HSE06 run on Zr2TaVNb12 (Imm2) finished: density of states within about 0.4 eV of the Fermi level = 1.188 states/eV per atom
rev-vdW-DF2 run on BaPtZn (P63/mmc), neutral Pt vacancy, 24-atom cell finished: density of states within about 0.4 eV of the Fermi level = 0.467 states/eV per atom
r2SCAN+SOC run on La2ScZn3Ga4 (#21) finished: density of states within about 0.4 eV of the Fermi level = 0.373 states/eV per atom
HSE06 run on Sc8SnSb5 (#82), neutral N in an interstitial position, supercell of 28 atoms finished: density of states within about 0.4 eV of the Fermi level = 0.694 states/eV per atom
LDA run on Cr4ZnC2P (#187) finished: density of states within about 0.4 eV of the Fermi level = 0.925 states/eV per atom
MGGAC run on Si7C (#8), B dopant on a C site (site 1 of 2), x_B = 16.7% finished: density of states within about 0.4 eV of the Fermi level = 0.087 states/eV per atom
BEEF-vdW run on orthorhombic PtSi (Pnma) finished: density of states within about 0.4 eV of the Fermi level = 0.271 states/eV per atom
HSE06 run on Pt2Ni3B2 (#12), neutral vacant B site, supercell of 35 atoms finished: density of states within about 0.4 eV of the Fermi level = 0.400 states/eV per atom
TASK run on CoNi2Sb (#123) finished: density of states within about 0.4 eV of the Fermi level = 0.838 states/eV per atom
PBEsol run on Sr2PdSn3 (Fmmm) finished: density of states within about 0.4 eV of the Fermi level = 0.454 states/eV per atom
PBEsol run on SrCaN4 (C2), Eu substituting for Sr, 1 in 4 finished: density of states within about 0.4 eV of the Fermi level = 0.487 states/eV per atom, spin polarisation near the Fermi level = 10.30 %, net spin moment of the cell = 6.118 μB, largest spin moment on one atom = 6.364 μB
r2SCAN run on Rh2PdSi2 (#127), neutral Si antisite on the Rh site, supercell of 30 atoms finished: density of states within about 0.4 eV of the Fermi level = 0.298 states/eV per atom
LDA run on RhIrAl4 (P4/mmm) finished: density of states within about 0.4 eV of the Fermi level = 0.351 states/eV per atom
SCAN run on HfOsP (#157) finished: density of states within about 0.4 eV of the Fermi level = 0.425 states/eV per atom
PBEsol run on Sc5CSe4 (I4/m) finished: density of states within about 0.4 eV of the Fermi level = 0.462 states/eV per atom
r2SCAN run on SrMgAg5 (#119) finished: density of states within about 0.4 eV of the Fermi level = 0.343 states/eV per atom